First-principles data

Compound	Symmetry	Method	Valence-band spin-splitting energy [meV]	Valence-band linear Rashba/Dresselhaus spin-splitting coefficient [eV Å]	SOC-induced conduction-band spin splitting [meV]	Coefficient α of the linear-in-k spin splitting in the conduction band [eV Å]
TlKO2	R-3m, #166	r²SCAN with spin–orbit coupling	0.00	0.00	0.00	0.00